With r2SCAN meta-GGA, we obtain for a neutral Zn vacancy in Mg2RuZn3 in R-3m (Zn-rich conditions) a formation energy of 1.63 eV.

Calculations on the (201) surface of UHf3C4 in Pmmm with r2SCAN meta-GGA yield a surface energy of 1.59 J/m².

With r2SCAN+rVV10, we obtain for Ag8Cd3InCmSn3Te12S4 in Pm a volume of 30.3 Å³ per atom.

With G0W0 from r2SCAN (with r2SCAN's spin-orbit coupling added), we obtain for InO3Sb in Pnma a theoretical lowest direct energy gap at the G0W0 level including spin–orbit interaction of 3.82 eV and a theoretical E_g,dir − E_g (G0W0+SOC) of 0.09 eV.

With r2SCAN meta-GGA, we obtain for Tc3Co in P63/mmc a calculated density of 11.14 g/cm³, a decomposition energy (negative if stable) of -2 meV per atom, a crystal binding energy relative to isolated atoms of 5.88 eV per atom and a density of states at the Fermi level of 0.78 per eV per atom.

Calculations on IrMgO8SbSnZn(111) in P2_12_12_1 with r2SCAN meta-GGA (remark: may be polar) yield a surface energy of 1.18 J/m².

With r2SCAN+rVV10, we obtain for rubidium germanium chloride(010) in Pna2_1 an ionization potential (IP) of 5.70 eV.

With HSE06 hybrid DFT, we obtain for Ag4AsHg4O16V3 in C2 a theoretical band gap with SOC of 2.49 eV.